## Ba1 Ce1 O6 Sn1 Sr1 in Pmmm
r²SCAN results
calculated energy gap: 2.54 eV

## L10 NiPt
SevenNet-0 (machine-learned potential) results
remark: doubtful: the cell and its end members may not have kept one structure
mixing energy relative to Ni and Pt in the Fm3̄m structure: -107.2 meV atom⁻¹

## MgCuAl2 in Cmcm
r²SCAN results
electronic DOS in a window of about ±0.2 eV centered on the Fermi energy: 0.271 states/eV per atom

## GeO in P4/nmm, neutral Ge vacancy, 32-atom cell
optB88-vdW results
calculated maximum gap around the Fermi energy: 1.519 eV
calculated occupied-unoccupied gap: 0.000 eV

## CdMgZn2O4 in Pm
MACE-MPA-0 (machine-learned potential) results
speed of sound (shear waves, polycrystal): 2.495 km s⁻¹
θD from elastic constants: 352.4 K

## Hf2 S3 Se3 Sn1 in Cm, two-dimensional (2D) nanosheet, 2 monolayers
PBE+D3(BJ) results
harmonic mean of the directional hole effective masses: 0.229 mₑ

## In2 Ni1 in I4/mcm
RPBE results
remark: doubtful
electronic DOS in a window of about ±0.2 eV centered on the Fermi energy: 0.461 states/eV per atom

## Cs1 Mn2 P2 in I4/mmm, Cu_Mn center, doped with 10% copper
GGA-PBE results
unit-cell parameter a: 3.813 Å
c-axis lattice parameter: 14.79 Å
⟨d⟩ from the doped site to its 4 NNs: 2.362 Å
per-atom volume change ΔV/V0: -0.244 %

## ordered Mg₀.₇₅Zn₀.₂₅O in C2/m, Au_Zn center, 1/4 substitution
r²SCAN results
substitutional energy: 5.23 eV

## Al8 Mo1 Ti3 in Imm2
GGA-PBE results
electronic DOS in a window of about ±0.4 eV centered on the Fermi energy: 0.560 states/eV per atom

## rock-salt HfN
r²SCAN results
bulk modulus K: 284 GPa
observed: bulk modulus 306 GPa (rock salt)

## Li3 O4 Sb1 in I4/mmm, (100) surface plane, 6.2 Å thick film
LDA results
valence band maximum below the vacuum level: 6.01 eV